DFT results

Crystal	Symmetry	Functional	Result
MnGa2AlS6 (manganese gallium aluminum sulfide)	C2/c, #15	DFT-HSE06	calculated band gap 0.90 eV
TaRh5Al4	P4/mmm	DFT-r2SCAN	shear modulus 124 GPa; Young's modulus 313 GPa; Poisson ratio 0.27; density 9.77 g/cm³; hydrostatic bulk modulus 226 GPa; universal anisotropy index 0.04
Hf2Pd2Sn intermetallic	P4/mbm, #127	DFT-r2SCAN	colour CIELAB (L*) 79; colour CIELAB (a*) 0.00; colour CIELAB (b*) 1; colour CIELAB (C*) 1
Pd5Pt4Ag intermetallic	P4/mmm, #123	DFT-r2SCAN	states at the Fermi level per eV per atom of its element (Pd 4d) 1.27; states at the Fermi level per eV per atom of its element (Pt 5d) 1.54; states at the Fermi level per eV per atom of its element (Ag 4d) 0.088